Computed values

* amorphous oxide with a metal composition of In:Ga:Zn = 3:1:2, O atom (bonded to 2 In and 1 Ga; 2.88 Å from the defect) at interstitial H (charge -1; as H on metal; nearest metals Zn at 1.7 Å, In at 1.9 Å, Ga at 2.4 Å, Zn at 3.2 Å and In at 3.3 Å): DFT-r2SCAN (remark: such values missed their lab check; a learned potential made the glass; usually not the lowest form at this charge) quadrupole coupling C_Q of ¹⁷O 4.41 MHz, field-gradient asymmetry η 0.55
* amorphous oxide with a metal composition of In:Ga:Zn = 1:1:2, In atom (bonded to 5 O at 2.04 to 2.29 Å), undefected host, quenched structure no. 4: HSE06 on r2SCAN geometries (remark: such values missed their lab check, which had only other elements; a learned potential made the glass) quadrupole coupling C_Q of ¹¹⁵In -269 MHz
* Ir(111), with a quarter layer of O in fcc hollows (2×2), Cl atom (bonded to Hf, and to Ir of the surface; one of 2 alike) of intact adsorbed HfCl4, coverage 0.98 per nm²: r2SCAN ΔSCF on r2SCAN+rVV10 geometries (remark: not checked against measurements) core-level Cl 2p3/2 binding-energy shift (relative to Cl bonded to Hf in gaseous HfCl4, after adding the adsorbate-free surface's work function) -2.14 eV, initial-state part of the Cl 2p3/2 shift (relative to Cl bonded to Hf in gaseous HfCl4, after adding the adsorbate-free surface's work function) 0.49 eV, final-state (screening) part of the Cl 2p3/2 shift (relative to Cl bonded to Hf in gaseous HfCl4, after adding the adsorbate-free surface's work function) -2.63 eV
* gas-phase reaction MoO(OEt)4 → MoO(OEt)3 + OEt: a collision-limit estimate on CCSD(T)//PBE0-D3(BJ) (remark: not checked against measurements) log10 of an upper bound on the high-pressure rate constant in s⁻¹ (200 °C) -10.0, log10 of an upper bound on the high-pressure rate constant in s⁻¹ (300 °C) -4.5, log10 of an upper bound on the high-pressure rate constant in s⁻¹ (400 °C) -0.7
* clean Ru(0001), reaction [C2H3O2]* + HfCpCl3 → Cl* + [C2H3O2]Hf(C5H5)Cl2* (HfCpCl3 = trichloro(cyclopentadienyl)hafnium) at a full inhibitor layer of acetic acid (bound by AcOH → C2H3O2* + ½ H2; 7.6 per nm²), simulation cell cross-section 1.57 nm²: optB88-vdW//r2SCAN+rVV10 (remark: not checked against measurements; a higher saddle may lie on the way) transition-state energy (relative to the separated reactants) 1.88 eV, activation barrier (from the adsorbed state) 2.44 eV
* Co(iPr-amd)2 adsorbed on Si-terminated CoSi2(111), iPr-amd: N,N'-diisopropylacetamidinate: detailed balance with unit sticking on r2SCAN+rVV10//rev-vdW-DF2 (remark: the same calculation in rev-vdW-DF2 missed its lab check on binding energies; may be bound too weakly, as this method favours another spin) log10 of the desorption rate constant in s⁻¹ (200 °C) -5.8, log10 of the desorption rate constant in s⁻¹ (300 °C) -0.9, log10 of the desorption rate constant in s⁻¹ (400 °C) 2.5
* ZnO (P63mc) with Mo on 6.25% of the Zn sites (2.6×10²¹ cm⁻³), periodic array of neutral dopants, at the undoped r2SCAN lattice, no spin-orbit coupling: HSE06 on r2SCAN geometries (remark: not checked against measurements; its carriers are neither clearly free nor bound) shift of the valence band edge on doping (aligned at the host's cores) -0.077 eV, spectral weight kept by the valence band edge 73 %, share of the valence band edge on Mo 0.3 %, spin splitting of the valence band edge (minority minus majority) 0.025 eV, shift of the conduction band edge on doping (aligned at the host's cores) -0.258 eV, spectral weight kept by the conduction band edge 96 %
* isolated B⁰–Tc⁰ atom pair, lowest-energy electronic state found: scalar-relativistic r2SCAN energy of the next electron configuration found above the lowest (0.8 Å apart) 0.70 eV, energy of the next electron configuration found above the lowest (0.9 Å apart) 0.59 eV, energy of the next electron configuration found above the lowest (1 Å apart) 0.31 eV, energy of the next electron configuration found above the lowest (1.1 Å apart) 0.98 eV, energy of the next electron configuration found above the lowest (1.2 Å apart) 0.98 eV, energy of the next electron configuration found above the lowest (1.5 Å apart) 0.93 eV
* InGaZnO4 (space group P2/m), Ga on Zn's site next to a vacancy of O, with its cations ordered, on the O site with 2 Ga + 2 Zn neighbours at a mean 1.99 Å, net spin 1 μB at charge +2 and 0 μB at charge +1, in a metastable form at charge +2: DD-r2SCAN (remark: one charge is never the lowest (negative U); the pair isn't bound at some charges; such values missed their lab check) vertical emission energy if radiative (electron capture at charge +2) 0.57 eV, vertical photoionization energy (electron release from charge +1) 3.13 eV, vertical emission energy if radiative (hole capture at charge +1) 0.95 eV, vertical photoionization energy (hole release from charge +2) 3.51 eV
* bare monoclinic HfO2(-111), ordered monolayer of the phosphonic acid C12H11O3P (R-PO(OH)2 → RPO3H* + H*, R = biphenyl-4-yl, H* on a surface anion), 2.29 molecules per nm², 1 per cell: BEEF-vdW on rev-vdW-DF2 geometries (remark: this kind of calculation missed its lab check; such changes were mostly too negative) change in work function on coating (the step in the vacuum level, with no band bending) -0.93 eV
* H3PO4-assisted hydrolysis of the Si–N bond in the silicon nitride cluster model Si(NH2)3-NHSiH3 in aqueous solution, associative pathway, 3 additional explicit waters, etchant concentration 1 mol/L: r2SCAN-D4/SMD//B3LYP-D4 (remark: this method missed its lab check) Gibbs energy of the fifth transition state relative to the separated reactants (H transfer, 25 °C) -42.9 kJ/mol, Gibbs energy of the fifth intermediate relative to the separated reactants (adduct, 25 °C) -49.3 kJ/mol, Gibbs energy of the sixth transition state relative to the separated reactants (Si-N breaks, 25 °C) -25.8 kJ/mol, Gibbs energy of the product complex relative to the separated reactants (25 °C) -127.8 kJ/mol
* Si(111), with one H on each top Si atom, etch step (*Si)SiH2Cl + H2O(g) → *SiH + SiH2Cl(OH)(g) (H2O breaking the last Si-Si back bond), 1.15 nm² cell: r2SCAN+rVV10 (remark: this method missed its lab check on barriers) activation barrier (from the adsorbed state) 1.31 eV, transition-state energy (relative to the separated reactants) 1.10 eV, reverse barrier (from the adsorbed products) 1.98 eV, overall barrier (largest rise from any state to a later one, desorption included) 1.31 eV
* monoclinic (P21/c) ZrO2 with Ba on 3.12% of the cation sites and compensating vacancies on 1.56% of the O sites, clamped to the polar phase's (001) plane at -2% biaxial strain, in its own lowest orientation, one quasi-random Zr31BaO63 cell: DFT (LDA) (remark: not checked against measurements) energy relative to the polar Pca21 film -13.5 meV per formula unit
* HN(CH3)2* on the Mo/N-terminated β-Mo2N(001) surface: r2SCAN+rVV10//rev-vdW-DF2 (remark: the same calculation in rev-vdW-DF2 missed its lab check on binding energies) harmonic free energy of adsorption at 10 Pa (200 °C) -0.31 eV, harmonic free energy of adsorption at 10 Pa (300 °C) -0.05 eV, harmonic free energy of adsorption at 10 Pa (400 °C) 0.20 eV
* the reaction Ru(PF3)3* → Ru(PF3)2* + PF3* on Ru/Si-terminated CsCl-type RuSi(110): r2SCAN+rVV10//rev-vdW-DF2 (remark: the same calculation in rev-vdW-DF2 missed its lab check) activation barrier from the adsorbed reactant 1.13 eV
* H elimination from cyclo[CH(SiH2)CHCHCHCH]* to give cyclo[CH(SiH)CHCHCHCH]* + H* on the Si-terminated (011) face of IrSi (b < a < c): rev-vdW-DF2 (remark: this method missed its lab check) activation barrier from the adsorbed reactant 0.22 eV